Calculated properties

ABC-type thermal ALD of CoAl on Al/Co-terminated CoAl(110) (A = Co(Me-amd)2, B = AlI3, C = H2), doses: 10 Pa for 2 s then 100 Pa for 10 s then 100 Pa for 10 s, with 5 s purges, Me-amd: N,N'-dimethylacetamidinate by a mean-field microkinetic model on optB88-vdW//rev-vdW-DF2 (worse than guessing on published processes) (remark: this model missed its lab check; the model has no sink for the precursor's carbon, so any that stays limits growth; self-limited growth, off the film's composition, with solid C favoured) => net Co growth per cycle (200 °C) 0.18 atoms/nm²
4H-SiC (space group P63mc), Ir on Si's site, 4H polytype, charge -2, spin 3/2, on the hexagonal site of Si, about C3v symmetry, nucleus: C with 3 Si at 1.82 to 1.83 Å and 1 Ir at 2.06 Å, 2.06 Å from the atom with the most spin, mean of 3 alike by DD-PBE0 on HSE06 geometries => isotropic ¹³C hyperfine coupling a -0.79 MHz, axial ¹³C hyperfine coupling b (A∥ = a + 2b) 3.12 MHz, net spin on the atom (in its Voronoi cell) 0.178 electrons
InGaZnO4 (space group P2/m), Al on the Zn site neighboring a Zn vacancy defect, ordered cations, spin moment of 1 μB in the 0 charge state and 0 μB in the -1 charge state by HISS (remark: one charge is never the lowest (negative U); this method missed its lab check) => transition level above valence band (0/-1) 1.40 eV, transition level below conduction band (0/-1) 2.64 eV
RhCl(PF₃)₂(ads) → RhCl(PF₃)(ads) + PF₃(ads) on Al-covered Rh(111), initial Al coverage 11.4 atoms nm⁻², slab area 1.57 × 10⁻¹⁴ cm² per cell by harmonic transition-state theory on optB88-vdW//rev-vdW-DF2 (remark: the same calculation in rev-vdW-DF2 missed its lab check on clean surfaces' barriers; the surface itself rearranges; counts from the reactant's rearranged layer; the top may be too high, as its layer is in a higher form than the reactant's; the search may have missed a lower arrangement of the layer; may be too fast, as any rise to the separated fragments isn't counted) => log10 of the reaction probability per collision from the gas (300 °C) 0.0
gaseous GaMe(OiPr), name: isopropoxo(methyl)gallium by binary-encounter-Bethe (BEB) theory on G0W0 levels//ωB97X-D3(BJ) (remark: not checked against measurements) => total electron-impact ionization cross section at 8 eV 0.0615 Å², total electron-impact ionization cross section at 10 eV 0.321 Å², total electron-impact ionization cross section at 12 eV 0.924 Å², total electron-impact ionization cross section at 15 eV 2.56 Å², total electron-impact ionization cross section at 20 eV 6.38 Å², total electron-impact ionization cross section at 30 eV 11.8 Å²
amorphous In-Ga oxide (In:Ga = 1:5), O atom (bonded to 3 Ga; 1.93 Å from the defect) at an O vacancy (charge +2; the missing O was bonded to 3 Ga; nearest metals Ga at 2.2 Å, Ga at 2.6 Å, Ga at 2.9 Å, Ga at 3.1 Å and Ga at 3.1 Å) by HSE06 on r2SCAN geometries (remark: such values missed their lab check; a learned potential made the glass) => quadrupole coupling C_Q of ¹⁷O 5.64 MHz
hydroxylated wurtzite ZnO(0001), with 5.6 bridging OH per nm², surface Zn atom (bonded to 3 O, and to O of the adsorbate; 1.3 Å below the adsorbate-free surface's top heavy atom) beside adsorbed atomic O, coverage 0.92 per nm² by r2SCAN+rVV10 (remark: the slab has an unscreened polarization field; a bond of the surface opens) => shortest bond length Zn-O 1.96 Å, longest bond length Zn-O 2.03 Å, bond length Zn-O (to the adsorbate) 2.04 Å
reaction Cu(acac)2* → Cu(CH3C(O)CHC(CH2)O)(acac)* + H* on Al/Cu-terminated θ-CuAl2(101), acac: acetylacetonate by rev-vdW-DF2 (remark: it probably has a faster way to split) => C-H distance in the transition state (breaking bond) 1.75 Å, magnitude of the transition state's imaginary frequency (rigid slab) 654 cm-1, net Bader charge on the adsorbate in the transition state -2.78 e, zero-point correction to the forward barrier -0.16 eV
RuCp2 adsorbed on bare Si(111), with adatoms and rest atoms (2×2), coverage 0.65 × 10¹⁴ cm⁻², molecular state by ωB97M-V//r2SCAN+rVV10 (remark: the same calculation in r2SCAN+rVV10 missed its lab check; partly dissociated, with a bond stretched by over 18%) => adsorption energy (negative if bound) -2.03 eV
interstitial carbon near the interface of nitridated SiO2 on 4H-polytype SiC(11-20), bonded to 1 C + 2 Si at q = +2 and to 4 Si at q = -2, 4H-SiC, 0.9 Å from interface 2 by HSE06 (remark: one site in one model; the defect moves or rebonds away from this site; this method missed its lab check) => transition level above valence band of 4H-SiC (+1/0) 1.14 eV, transition level below conduction band of 4H-SiC (+1/0) 1.99 eV, transition level above valence band of amorphous SiO2 (+1/0) 3.74 eV, transition level below conduction band of amorphous SiO2 (+1/0) 3.74 eV
interstitial Rh in amorphous Si2N2O, total charge +1, EF halfway between the band edges, sample mean over cells with the metal at each cell's lowest-energy site by DD-PBE0 on r2SCAN geometries (remark: not checked against measurements; a learned potential made the glass; the guest binds to a flaw of the glass in some cells) => solution energy (against a free Rh atom) -1.88 eV
α-Al2O3 (space group R-3c), Ca on Al's site next to interstitial Cu, in its lowest form at each charge by r²SCAN (remark: the supercell may bias an open shell's anisotropy; not checked against measurements) => lowest principal value of the elastic dipole (positive if it expands the crystal) (charge +2, Fermi level at the valence band top) 30.5 eV, middle principal value of the elastic dipole (positive if it expands the crystal) (charge +2, Fermi level at the valence band top) 32.4 eV, highest principal value of the elastic dipole (positive if it expands the crystal) (charge +2, Fermi level at the valence band top) 56.5 eV
Te-substituted BP (F-43m, P-site dopant fraction 6.25%, dopant concentration 2.7×10²¹ cm⁻³), periodic neutral impurities, r2SCAN lattice of the undoped host, spin-orbit coupling neglected by HSE06 on r2SCAN geometries (remark: not checked against measurements) => band velocity relative to the undoped band's (corrected for the array's band folding, at the Fermi surface) 1.02, spectral weight kept by the unfolded band (at the Fermi surface) 97 %, share of the band on Te (at the Fermi surface) 8.8 %, share of the band on the replaced atom before doping (at the Fermi surface) 3.9 %
amorphous In-Ga-Zn oxide (In:Ga:Zn = 3:2:1), Zn atom (bonded to 5 O; 3.54 Å from the defect) at an O vacancy holding one H (charge +1; as H on metal; the missing O was bonded to 1 In and 2 Ga; nearest metals Ga at 1.7 Å, Ga at 2.1 Å, In at 2.5 Å, Ga at 3.0 Å and Zn at 3.6 Å) by r²SCAN (remark: not checked against measurements; a learned potential made the glass; without the cell's charged background, about 0.2 eV higher per unit of positive charge; with the core hole its sign may differ) => initial-state Zn 1s binding-energy shift (relative to its element's mean in the defect-free film) 0.30 eV, initial-state Zn 1s binding-energy shift (relative to the same atom without the defect) 0.11 eV
rutile TiO2 (space group P42/mnm), Ru on Ti's site, charge +1, spin 3/2, about D2h symmetry by PBEsol on HSE06 geometries => net spin on all the O atoms 1.07 electrons, net spin on all the Ru atoms 1.79 electrons, net spin on all the Ti atoms 0.14 electrons
gaseous Hf(OH), name: hydroxohafnium by binary-encounter-Bethe (BEB) theory on G0W0 levels//ωB97X-D3(BJ) (remark: not checked against measurements) => peak total electron-impact ionization cross section 8.99 Å², electron energy at the peak of the ionization cross section 53 eV
gaseous RuO3, name: ruthenium trioxide by G0W0@ωB97X-D3(BJ)//ωB97X-D3(BJ) (remark: not checked against measurements) => binding energy of occupied level 1 (counted from the highest, with levels of like energy grouped) 10.7 eV, binding energy of occupied level 2 (counted from the highest, with levels of like energy grouped) 12.9 eV, binding energy of occupied level 3 (counted from the highest, with levels of like energy grouped) 13.1 eV, binding energy of occupied level 4 (counted from the highest, with levels of like energy grouped) 13.2 eV, binding energy of occupied level 5 (counted from the highest, with levels of like energy grouped) 15.8 eV, binding energy of occupied level 6 (counted from the highest, with levels of like energy grouped) 15.8 eV
m-ZrO2, Hf on the Zr site neighboring Y on the Zr site, charge +1, spin 1, about C1 symmetry, nucleus: Y with 7 O at 2.17 to 2.37 Å, part of the defect, 2.37 Å from the atom with the most spin by HSE06 => net spin on the atom (in its Voronoi cell) -0.006 electrons, net s spin on the atom (in its PAW sphere) -0.001 electrons, net p spin on the atom (in its PAW sphere) -0.004 electrons, net d spin on the atom (in its PAW sphere) -0.009 electrons, net f spin on the atom (in its PAW sphere) 0.001 electrons
N2H4* → 2 NH2* on Cp-precovered Mo(321) (2.4 Cp/nm²), 1.67 nm² surface supercell by rev-vdW-DF2 (remark: the layer has a lower arrangement that the search missed) => N-N distance in the transition state (breaking bond) 1.82 Å, magnitude of the transition state's imaginary frequency (rigid slab) 550 cm-1, net Bader charge on the adsorbate in the transition state -0.31 e, zero-point correction to the forward barrier -0.10 eV
Cu (space group Fm-3m), Mn-P pair (Mn on Cu's site and P on Cu's site), 108-site supercell, 4.41 Å apart, on lattice sites 4.37 Å apart, sharing 2 host neighbours by r²SCAN => shortest P-Cu distance 2.52 Å, displacement of P off the lattice site 0.02 Å
aqueous etch step in which H3PO4 breaks the Si-N bond of SiF2-NH in silicon nitride modeled as the ring cluster SiF2NH(SiH2NH), microsolvated by 3 extra waters, 1 mol/L etchant, associative route by r2SCAN-D4/SMD//B3LYP-D4 (remark: this method missed its lab check; ωB97M-V's Si-N barriers are far below those from measured etch rates) => Gibbs energy barrier at 25 °C (largest rise from the reactants or any minimum reached first) 36.8 kJ/mol, log10 of the Eyring rate per bond in s⁻¹ (25 °C, 1 mol/L of etchant) 6.3
vitreous GeO2, reaction Ge-O + HCl → Ge-Cl + H-O of one molecule with one Ge-O bond, one bond selected for low E_product, r = 1.74 Å, θ(Ge–O–Ge) = 136°, nearest neighbors of attacked Ge: 4 O, of leaving O: 2 Ge by r2SCAN+rVV10 (remark: a learned potential made the glass; the attacked bond doesn't fully break) => zero-point correction to the transition-state energy (relative to the free gas and the empty glass) -0.01 eV, zero-point correction to the reaction energy (from the free gas and the empty glass) 0.14 eV
the first transition state in the aqueous cleavage of the Si-N bond of SiF2-NH in the ring SiF2NH(SiH2NH) (a cluster model of silicon nitride) by water (helped by H3PO4), 3 further explicit waters, etchant at 1 mol/L, associative path; at this point: Si-O forms by B3LYP-D4/C-PCM => Si-N distance (bond to the leaving group) 1.732 Å, magnitude of the imaginary frequency 72 cm-1, Si-O distance (forming bond) 2.368 Å, angle between the forming bond and the bond to the leaving group 170 degrees
Na-doped monoclinic ZrO2 (P21/c) with Na on 6.25% of cation sites and charge-compensating vacancies on 4.69% of O sites, fully relaxed Zr30Na2O61 supercell, one special quasi-random structure by LDA (remark: not checked against measurements) => energy relative to the polar Pca21 phase -44.2 meV per formula unit